Simulation summary

We ran PET-OMat-S+D3(BJ) (machine-learned potential) on ordered Cd0.4Zn0.6S in R3m, no. 160 (-3% biaxial strain in the (11-20) plane) and found that its energy relative to the unstrained cell is 12.97 meV/atom and its mean in-plane stress, positive in tension is -3.033 GPa. We ran PBEsol on BaHfSb2 in I4/mmm, no. 139 and found that its density of states within about 0.2 eV of the Fermi level is 0.830 states/eV per atom. When Hf4N4SO in Cm, no. 8 is calculated with LDA, the calculated band gap is 2.85 eV. We ran PBEsol on YLuAl2O6 in P-3m1, no. 164 (-1.2% biaxial strain in the (0001) plane) and found that its calculated smallest direct gap is 4.067 eV. When TiMo3N2 in Imm2 is calculated with PBEsol, the energy of formation is -0.75 eV/atom. We ran r²SCAN on VCo2Al in Fm-3m, no. 225 (remark: without LO-TO splitting) and found that its top optical phonon is 364 cm-1. When SnMoS4 in P3m1, no. 156 (at 8 GPa) is calculated with rev-vdW-DF2, the lattice constant a is 3.382 Å, the lattice constant c is 10.82 Å, the density is 5.314 g/cm³, the mean distance to the nearest neighbour is 2.466 Å, the shortest distance from Sn to its first shell of neighbours is 2.498 Å and the longest distance from Sn to its first shell of neighbours is 2.505 Å. We ran LDA on cubic ZrO2 in Fm-3m (remark: doubtful: it includes the strain energy of another functional's geometry) and found that its energy of formation is -3.78 eV/atom. As measured, ZrO2 (phase not stated) has a formation enthalpy of -3.79 eV/atom (298 K). We ran PBE on ordered Ta0.5Nb0.5W in P2/m, no. 10 and found that its lattice constant a is 2.803 Å, its lattice constant b is 4.570 Å, its lattice constant c is 5.381 Å, its density is 15.69 g/cm³ and its mean distance to the nearest neighbour is 2.799 Å. We ran PBEsol on ordered CdS0.5Se0.5 in P3m1, no. 156 (P3m1 order with 12% unlike pairs) and found that its density is 5.263 g/cm³, its mean distance to the nearest neighbour is 2.569 Å, its lattice constant a is 4.217 Å and its lattice constant c is 27.52 Å. When Ga5AlN6 in P31m, no. 157 (+1.5% biaxial strain in the (0001) plane) is calculated with PET-OMat-S (machine-learned potential), the volume is 11.8 Å³/atom. When ordered Hf0.5Zr0.5 in R-3m, no. 166 is calculated with SCAN, the volume is 22.4 Å³/atom. When K2PbClF6 in Fm-3m, no. 225 is calculated with PBEsol, the density of states within about 0.2 eV of the Fermi level is 0.804 states/eV per atom. We ran PBE+U on MnNiSnO4 in Imma, no. 74 and found that its volume is 12.3 Å³/atom. When HfPtS2Se2 in P2/m, no. 10 (+2.25% shear strain between [001] and [010]) is calculated with HSE03, the calculated band gap is 0.87 eV. We ran PBEsol on Li3Ge in Fm-3m, no. 225 (on the lattice of Li3Pb) (remark: doubtful) and found that its Poisson's ratio (Hill average) is 0.127.